When YHf2Zr3N6 (C2/m) is calculated with r2SCAN, the 4d-projected local density of states at the Fermi level per eV per yttrium atom is 0.29, the 5d-projected local density of states at the Fermi level per eV per hafnium atom is 0.36, the 4d-projected local density of states at the Fermi level per eV per zirconium atom is 0.61 and the 2p-projected local density of states at the Fermi level per eV per nitrogen atom is 0.099.

When the 119Sn Mössbauer parameters of LuIrSn (P-62m) is calculated with r2SCAN, the tin isomer shift referenced to SnO2 or CaSnO3 is 1.57 mm/s, the Sn Mössbauer ΔEQ is -0.56 mm/s, the EFG Vzz (Sn) is 6.33 ×10²¹ V/m² and the asymmetry parameter of the electric field gradient at Sn is 0.65.

We ran r2SCAN+rVV10 on SrMg2Bi2 (C2/m) and found that its EFG Vzz (Sr) is 4.53 ×10²¹ V/m², its asymmetry parameter of the electric field gradient at Sr is 0.72, its absolute value of the nuclear quadrupole coupling constant of strontium is 33.4 MHz, its highest NQR transition frequency for Sr is 5.33 MHz, its EFG Vzz (Mg) is -0.38 ×10²¹ V/m² and its asymmetry parameter of the electric field gradient at Mg is 0.23.

When RbKAl2Sn2 (P4mm) is calculated with r2SCAN, the calculated bandgap is 0.00 eV.